Calculated properties

SevenNet-0 (machine-learned potential) gives the (100) surface of orthorhombic MgNiO3 [Pnma] (film 7.7 angstroms in thickness) a surface energy of 0.86 J/m2.
hybrid DFT (HSE06) gives the (11-20) surface of trigonal TaV3Ga2C2 [P3m1] (film 7.4 angstroms in thickness) (remark: doubtful: it includes the strain energy of another functional's geometry) a surface energy of 2.76 J/m2.
DFT (PBEsol) gives the (110) surface of Ta3MnRu2 [P4/mmm] (4.3 Å film) a surface energy of 2.61 J/m2.
rSCAN predicts that the (101) surface of tetragonal Ga2Te5 [I4/m] (film 15.4 angstroms in thickness) (remark: doubtful: it includes the strain energy of another functional's geometry) has a surface energy of 0.28 J/m2.
r²SCAN+SOC gives the (110) surface of tetragonal Nb4N5 [I4/m] (film 4.8 angstroms in thickness) (remark: doubtful: it includes the strain energy of another functional's geometry) a surface energy of 2.32 J/m2.
hybrid DFT (HSE06) predicts that the (11-20) surface of rhombohedral Hf2GaN [R-3m] (film 9.5 angstroms in thickness) (remark: doubtful: it includes the strain energy of another functional's geometry) has a surface energy of 1.98 J/m2.
PET-OMat-S (machine-learned potential) gives the (100) surface of tetragonal SrGaAlSe4 [P4/nbm] (film 3.8 angstroms in thickness) a surface energy of 0.20 J/m2.
BEEF-vdW predicts that the (101) surface of tetragonal NdCo2P2 [I4/mmm] (film 7.1 angstroms in thickness) (remark: doubtful: it includes the strain energy of another functional's geometry) has a surface energy of 1.49 J/m2.
DFT (r2SCAN) gives the (001) surface of CrB-type SrGe [Cmcm] (14.5 Å film) a surface energy of 0.58 J/m2.
DFT (PBEsol) predicts that the (10-10) surface of FeCoSi [P-62m] (20.3 Å film) has a surface energy of 2.83 J/m2.
MACE-MPA-0 (machine-learned potential) gives the (110) surface of MoPt3 [Pmmm] (9.0 Å film) a surface energy of 1.82 J/m2.
HISS predicts that the (001) surface of orthorhombic Ca3VN3 [Cmcm] (film 10.0 angstroms in thickness) (remark: doubtful: it includes the strain energy of another functional's geometry) has a surface energy of 0.96 J/m2.
DFT (PBEsol) predicts that the (100) surface of Ta2Mo [C2/m] (16.0 Å film) has a surface energy of 3.25 J/m2.
SCAN+rVV10 predicts that the (001) surface of IrPt2B2 [C2/m] (10.8 Å film) (remark: doubtful: it includes the strain energy of another functional's geometry) has a surface energy of 1.93 J/m2.
DFT (r2SCAN) gives the (100) surface of tetragonal CaMgBi [I4/mmm] (film 6.8 angstroms in thickness) a surface energy of 0.81 J/m2.
DFT (r2SCAN) gives the (11-20) surface of trigonal LaZrSbO6 [P312] (film 8.1 angstroms in thickness) a surface energy of 1.32 J/m2.
DFT (PBEsol) gives the (010) surface of orthorhombic KCNS [Pbcm] (film 13.1 angstroms in thickness) a surface energy of 0.18 J/m2.
PET-OMat-S (machine-learned potential) predicts that the (100) surface of tetragonal ordered InP0.8As0.2 [I-4] (film 4.7 angstroms in thickness) has a surface energy of 0.75 J/m2.
hybrid DFT (HSE06) gives the (100) surface of tetragonal EuRh2Ge2 [I4/mmm] (film 6.2 angstroms in thickness) (remark: doubtful: it includes the strain energy of another functional's geometry) a surface energy of 1.45 J/m2.
HISS gives the (10-11) surface of ilmenite-type ZnTiO3 (film 4.2 angstroms in thickness) (remark: doubtful: it includes the strain energy of another functional's geometry) a surface energy of 0.81 J/m2.
EAM (force field) predicts that the (110) surface of tetragonal FeCo4 [I4/m] (film 13.2 angstroms in thickness) has a surface energy of 2.22 J/m2.
DFT (r2SCAN) gives the (10-10) surface of hexagonal HfN [P63/mmc] (film 8.1 angstroms in thickness) a surface energy of 2.23 J/m2.
HSE12 predicts that the (110) surface of tetragonal Ag4Cu [I4/m] (film 13.4 angstroms in thickness) (remark: doubtful: it includes the strain energy of another functional's geometry) has a surface energy of 0.98 J/m2.
hybrid DFT (HSE06) predicts that the (100) surface of tetragonal SrMg2AuGa [I4mm] (film 8.9 angstroms in thickness) (remark: doubtful: it includes the strain energy of another functional's geometry) has a surface energy of 0.84 J/m2.
r²SCAN+D3(BJ)-ATM gives the (110) surface of tetragonal Hf2Pt2GaBi [I-42d] (film 8.9 angstroms in thickness) a surface energy of 1.90 J/m2.
HSE03 predicts that the (110) surface of tetragonal CoPt2 [I4/mmm] (film 5.7 angstroms in thickness) (remark: doubtful: it includes the strain energy of another functional's geometry) has a surface energy of 2.06 J/m2.
MACE-MPA-0 (machine-learned potential) gives the (101) surface of Cr2Co [I4/mmm] (9.4 Å film) a surface energy of 2.73 J/m2.
optB88-vdW gives the (110) surface of monoclinic Sr2In3Bi2 [C2/m] (film 4.7 angstroms in thickness) (remark: doubtful: it includes the strain energy of another functional's geometry) a surface energy of 0.52 J/m2.
hybrid DFT (HSE06) predicts that the (110) surface of FrZnI3 [Cmc21] (14.5 Å film) has a surface energy of 0.06 J/m2.
PET-OMAD-S (machine-learned potential) gives the (001) surface of orthorhombic BaMg2Au [Cmcm] (film 8.4 angstroms in thickness) a surface energy of 0.64 J/m2.
WC gives the (100) surface of tetragonal Ti8Si [I4/mmm] (film 4.3 angstroms in thickness) (remark: doubtful: it includes the strain energy of another functional's geometry) a surface energy of 2.31 J/m2.
PET-OMat-S (machine-learned potential) gives the (010) surface of orthorhombic Pt6Ni5Si [Cmmm] (film 17.3 angstroms in thickness) a surface energy of 2.06 J/m2.